DFT results

Calculations on amorphous tin zirconium gallium oxide (Zr/(Sn+Zr+Ga) = 0.25, Ga/(Sn+Zr+Ga) = 0.11) with r²SCAN with HSE06's shift (remark: a learned potential made the glass) yield an optical constant n at 633 nm of 2.071.
Calculations on amorphous tin indium silicon oxide (In/(Sn+In+Si) = 0.39, Si/(Sn+In+Si) = 0.05) with r²SCAN with HSE06's shift (remark: a learned potential made the glass) yield an optical constant n at 633 nm of 2.066.